First-principles data

crystal	symmetry	case	functional	remark	result	measured
ordered BaSn$_{0.75}$Ge$_{2.25}$	Cm, monoclinic	-	DFT-HSE06	-	calculated band gap 0.00 eV	-
Zn$_{7}$MgS$_{4}$Se$_{4}$	P3m1, trigonal	I atom occupying a Se lattice site (site 3 of 4), 8.33% I substitution	DFT-r2SCAN	-	lattice constant a 3.957 angstrom; cell parameter along the c axis 26.08 angstrom; mean dopant-site bond length (CN = 4) 2.813 angstrom; volume change per atom 2.572 %	-
Ca2MnI6	P-31m	sheet, 1 layer	SOGGA	doubtful: it includes the strain energy of another functional's geometry	E$_{form}$ -1.36 eV per atom	-
SnIn$_{8}$Ca$_{2}$	Cmmm, orthorhombic	Hf atom occupying a Ca lattice site, 1-in-6 replacement	DFT-HSE06	-	mean density of states in a window of roughly ±0.4 eV centred on E$_{F}$ 0.432 states/eV per atom	-
ZnMg$_{2}$O$_{3}$	C2/c, monoclinic	-	MACE-MPA-0 (machine-learned potential)	-	average volume per atom 9.8 Å3/atom	-
ScPd14Zn	P4/mmm	neutral Pd vacancy (site 4 of 5), 32-atom cell	OFR2	-	mean density of states in a window of roughly ±0.4 eV centred on E$_{F}$ 1.083 states/eV per atom	-
Y2RuNi3Ga4	P-4m2	Zn substituting for Ga (site 2 of 3), 1 in 16	SG4	doubtful: it includes the strain energy of another functional's geometry	energy of substitution 0.69 eV	-
Ba3Sr3Ca	P63/m	(0001) surface, 13.7 Å film	HISS	-	mean density of states in a window of roughly ±0.2 eV centred on E$_{F}$ 1.263 states/eV per atom	-
Al$_{3}$Ni$_{5}$(100)	Pbam, orthorhombic	4.9 Å thick	DFT-PBEsol	-	γ$_{surf}$ 2.44 J m⁻²	-
chalcopyrite CuInSe2	I-42d	Na substituting for In, 1 in 8	DFT-HSE06	-	calculated largest energy gap near the Fermi level 0.744 eV; calculated gap between the highest occupied and lowest unoccupied levels 0.000 eV	undoped CuInSe2 (chalcopyrite, I-42d): band gap = 1.04 eV
PbTe$_{3}$	P4/nmm, tetragonal	-	PET-OMAD-S (machine-learned potential)	-	lowest optical phonon frequency at Γ (imaginary shown as negative) 10.15 1/cm	-
GaAs	P42/mnm	(100) surface, 17.3 Å film	SCAN+rVV10	-	EA 4.17 eV	GaAs (F-43m): electron affinity = 4 eV (single crystal, (100) face, photoemission yield spectroscopy)
ordered CdS$_{0.75}$Se$_{0.25}$	Pmmm, orthorhombic	-	DFT (LDA)	-	mean density of states in a window of roughly ±0.4 eV centred on E$_{F}$ 0.278 states/eV per atom	-
Ca$_{2}$NI	P6$_{3}$/mmc, hexagonal	Sr atom occupying a Ca lattice site, 1-in-16 replacement	AM05	doubtful: it includes the strain energy of another functional's geometry	energy of substitution 0.21 eV	-
Sc2ZrS3	P63/mmc	neutral S vacancy (next to 6 Sc), 36-atom cell	r²SCAN+SOC	-	mean density of states in a window of roughly ±0.4 eV centred on E$_{F}$ 0.452 states/eV per atom	-
T′-Ni$_{3}$La$_{4}$O$_{8}$	-	-	DFT-HSE06	-	mean density of states in a window of roughly ±0.4 eV centred on E$_{F}$ 0.212 states/eV per atom	-
VMgF$_{6}$	R$\bar{3}$, rhombohedral	neutral vanadium antisite on the Mg site, 32-atom host supercell, chemical potentials taken from the elemental phases	optB88-vdW	doubtful: it includes the strain energy of another functional's geometry	E$_{form}$ 1.43 eV	-
InSc$_{7}$	Fm$\bar{3}$m, cubic	neutral In antisite on the Sc site (next to 2 In and 10 Sc), Sc-rich case, periodic cell with 32 atoms	rMS-RPBEl	doubtful: it includes the strain energy of another functional's geometry	E$_{form}$ 0.06 eV	-
CaCu3AuAl8	C2/m	-	DFT (LDA)	doubtful: it includes the strain energy of another functional's geometry	enthalpy of mixing ΔH$_{mix}$ from the I4/mmm end members CaCu$_{4}$Al$_{8}$ and CaAu$_{4}$Al$_{8}$ -5.219 meV atom⁻¹	-
MnK$_{2}$GeF$_{6}$	R$\bar{3}$, rhombohedral	-	HSE12	-	magnetic moment per atom 0.50 μB/atom	-
AlMoNb$_{2}$C$_{2}$	P3m1, trigonal	-	r²SCAN+SOC	-	mean density of states in a window of roughly ±0.4 eV centred on E$_{F}$ 0.459 states/eV per atom	-
EuOBr	P4/nmm	-	DFT-PBEsol	-	mean density of states in a window of roughly ±0.4 eV centred on E$_{F}$ 1.831 states/eV per atom; spin polarisation near the Fermi level 99.55 %; largest on-site spin moment 6.075 μB	-
hexagonal Sb$_{2}$Te	-	Ca atom occupying a Sb lattice site (site 1 of 3), 1-in-24 replacement	r²SCAN+D3(BJ)	-	lattice constant a 4.300 angstrom; cell parameter along the c axis 17.81 angstrom; mean dopant-site bond length (CN = 3) 3.193 angstrom; volume change per atom -0.044 %	-
La3GeN	-	(100) film, about 10 Å thick (on the ordered crystal's own axes)	DFT-PBEsol	-	lattice constant a 5.011 angstrom; b-axis length 6.978 angstrom; average nearest-neighbor distance 2.556 angstrom; thickness d from the bottommost to the topmost atom 9.524 angstrom	-